{"formula": "CH2CH(CH2)OH adsorbed on Ir(111)", "xc": "rev-vdW-DF2", "shortest interfacial C–Ir bond, adsorbate C to surface Ir [Å]": 2.12, "shortest interfacial O–Ir bond, adsorbate O to surface Ir [Å]": 2.20, "intra-adsorbate C–C bond length [Å]": 1.51, "C–O bond distance in the adsorbate [Å]": 1.49}